DFT results

Mg2TiSnO6 (R3), at 300 K; r2SCAN; a-axis lattice thermal conductivity 10 W/m-K; lattice thermal conductivity along the b axis 10 W/m-K; κL,c 11 W/m-K
Ni2PdO4 (Cmmm); r2SCAN+U; average on-site force constant of Ni 174 N/m; average on-site force constant of Pd 692 N/m; average on-site force constant of O 214 N/m
Mn2FeGaO6 (P1), absolute temperature 600 K; r2SCAN+U; third-order force as a percentage of the second-order force for classical thermal displacements 22; percentage of the inverse lifetime of heat-carrying phonons due to four-phonon collisions 13; percentage contribution of tunneling to thermal conductivity 21
LiSr2CoN2 (P4_2/mnm); r2SCAN; Li RMS displacement per axis at 0 K 0.091 angstrom; Sr RMS displacement per axis at 0 K 0.041 angstrom; Co RMS displacement per axis at 0 K 0.044 angstrom; N RMS displacement per axis at 0 K 0.062 angstrom
Sr6ScCr(BO3)6 (R-3), absolute temperature 300 K; r2SCAN+U; κL 2.7 W/m-K; lattice thermal conductivity κl in the absence of isotopic disorder 2.7 W/m-K; phonon thermal conductivity κph in grains of size 100 nm 2.1 W/m-K; phonon thermal diffusivity 1.2 mm²/s; CV 2.34 MJ/(m³ K); anharmonic phonon line width in % of frequency (heat-capacity-weighted average) 2.0
Ba4Cu2Sc2O9 (Fmmm); r2SCAN; net spin moment 0.00 μB per atom
ThGa2 (P6/mmm), electrons as charge carriers; r2SCAN with spin–orbit coupling (remark: The undoped crystal's own electrons and holes change the coefficient by 10 μV/K or more up to 10²¹ per cm³ at 300 K, up to 10²¹ at 600 K and up to 10²¹ at 900 K, and the second set's often at heavier doping and lower temperature too. Those values hang on the overlap, and on giving electrons and holes the same relaxation time. r2SCAN can close a real gap); S at carrier concentration 1e+18 cm⁻³ and T = 900 K -57 μV/K; S at carrier concentration 1e+19 cm⁻³ and T = 900 K -57 μV/K; S at carrier concentration 1e+20 cm⁻³ and T = 900 K -59 μV/K; S at carrier concentration 1e+21 cm⁻³ and T = 900 K -65 μV/K
2H-MoS2 (P6_3/mmc), absolute temperature 600 K; r2SCAN+rVV10; median mean free path of heat-carrying phonons 70 nm; median group velocity of heat-carrying phonons 3.8 km/s; median lifetime of heat-carrying phonons 14 ps
KNaSi2O5 (P2_1/c), absolute temperature 600 K; r2SCAN; v_median of heat carriers along the axis of largest κ 2.4 km/s; median lifetime of phonons carrying heat along the best-conducting direction 0.39 ps
CdZn2O3 (Cc), p-type conduction; r2SCAN with spin–orbit coupling (remark: The undoped crystal's own electrons and holes change the coefficient by 10 μV/K or more up to 10¹⁸ per cm³ at 600 K and up to 10¹⁹ at 900 K, and the second set's often at heavier doping and lower temperature too. Those values, of which some even have their sign reversed, hang on the gap, and on giving electrons and holes the same relaxation time. r2SCAN usually makes a gap too narrow. HSE06 gives these bands a gap of 1.72 eV); S at carrier concentration 1e+18 cm⁻³ and T = 600 K 422 μV/K; S at carrier concentration 1e+19 cm⁻³ and T = 600 K 558 μV/K; S at carrier concentration 1e+20 cm⁻³ and T = 600 K 366 μV/K; S at carrier concentration 1e+21 cm⁻³ and T = 600 K 180 μV/K
GeO2 (C2), p-type conduction; r2SCAN with spin–orbit coupling (remark: The holes are so heavy that they may hop rather than move in bands, which the calculation assumes); peak τ-scaled power factor σS²/τ at 300 K 10 ×10¹⁰ W/(m K² s); peak τ-scaled power factor σS²/τ at 600 K 12 ×10¹⁰ W/(m K² s); peak τ-scaled power factor σS²/τ at 900 K 11 ×10¹⁰ W/(m K² s)
BiCuF6 (R-3); r2SCAN; formation energy from the elements -2.11 eV per atom
K2CaThSe4 (P2/m), at 600 K; r2SCAN+rVV10; median mean free path of heat-carrying phonons 9.3 nm; median group velocity of heat-carrying phonons 1.8 km/s; median lifetime of heat-carrying phonons 5.4 ps
Ag6TaVS8 (P-4m2), electrons as charge carriers; r2SCAN with spin–orbit coupling (remark: The undoped crystal's own electrons and holes change the coefficient by 10 μV/K or more up to 10¹⁸ per cm³ at 600 K and up to 10¹⁹ at 900 K, and the second set's often at heavier doping and lower temperature too. Those values, of which some even have their sign reversed, hang on the gap, and on giving electrons and holes the same relaxation time. r2SCAN usually makes a gap too narrow. HSE06 gives these bands a gap of 1.84 eV; The electrons are so heavy that they may hop rather than move in bands, which the calculation assumes); S at carrier concentration 1e+18 cm⁻³ and T = 300 K -719 μV/K; S at carrier concentration 1e+19 cm⁻³ and T = 300 K -520 μV/K; S at carrier concentration 1e+20 cm⁻³ and T = 300 K -321 μV/K; S at carrier concentration 1e+21 cm⁻³ and T = 300 K -116 μV/K
MgAs2O6 (P-31m), electrons as charge carriers; HSE06 with spin–orbit coupling; peak τ-scaled power factor σS²/τ at 300 K 2.6 ×10¹⁰ W/(m K² s); peak τ-scaled power factor σS²/τ at 600 K 7.1 ×10¹⁰ W/(m K² s); peak τ-scaled power factor σS²/τ at 900 K 13 ×10¹⁰ W/(m K² s)
Sr3P4O13 (P-1); r2SCAN; phonon free energy Fph(50 K) 89 meV atom⁻¹; phonon free energy Fph(100 K) 87 meV atom⁻¹; phonon free energy Fph(200 K) 77 meV atom⁻¹; phonon free energy Fph(298 K) 61 meV atom⁻¹; phonon free energy Fph(600 K) -20 meV atom⁻¹; phonon free energy Fph(1000 K) -179 meV atom⁻¹